Calculated properties

compound  space group  system  functional  remark  result  expt.
CsRbK4O3  I4mm  -  PET-MAD, harmonic (on a structure that the potential relaxed and DFT didn't)  -  lowest optical phonon at Γ (negative if imaginary) by a learned potential 31 cm⁻¹; highest phonon at Γ without the LO shift by a learned potential 339 cm⁻¹; lowest phonon among the waves that double the cell (negative if imaginary) by a learned potential -30 cm⁻¹; most imaginary phonon (negative, or 0 if there is none) by a learned potential -30 cm⁻¹; top of the phonon spectrum by a learned potential 360 cm⁻¹  -
MnClF  Pmn21  -  r2SCAN+U  -  calculated least direct gap 4.00 eV  -
Y2Mn6O9  C2/m  -  r²SCAN  -  density 5.08 g/cm³; energy above competing phases 70 meV/atom; cohesive energy 5.54 eV/atom  -
CuCr2O7  C2/c  -  GGA-PBE  -  formation energy -1.47 eV/atom  -
Cs2LiMnO4  Cmc2_1  -  r2SCAN+U  the magnetic order is undecided  magnetic moment 0.00 μB/atom  -
TlTaS3  R3m  -  r²SCAN  -  density 6.83 g/cm³; cohesive energy 4.57 eV/atom  -
Cu2MnGeS4  Pmn2_1  -  r2SCAN+rVV10  -  spin polarisation of a current along its best direction 0.0 %; largest altermagnetic splitting 0.00 eV; mean altermagnetic splitting 0.000 eV; lead of the best altermagnetic order over the best other -0.9 meV per magnetic atom  -
FeI2  C2/m  double counting: following, kelvin: 600  PBEsol+DMFT at 600 K  -  magnetic ions' share of the states at the poorer edge of that gap 77 %  -
TlSe-type TlInSe2  -  -  HSE  -  calculated least direct gap 1.24 eV; density 6.80 g/cm³; energy above competing phases -49 meV/atom  smallest direct gap 1.36 eV (TlSe type, single crystal, forbidden direct transition fit, optical absorption), density 7.18 g/cm³ (tetragonal, single crystal, 293 K)
K2CoBr4  P2_1/m  -  r2SCAN+rVV10  -  volume 31.8 Å³/atom  -
CoICl  I2_12_12_1  -  r²SCAN  -  density 3.74 g/cm³; cohesive energy 3.07 eV/atom  -
Cs3Pd6Se8  Amm2  -  r²SCAN  -  density 5.26 g/cm³; energy above competing phases 33 meV/atom; cohesive energy 3.49 eV/atom; states at Fermi level 0.43 per eV per atom  -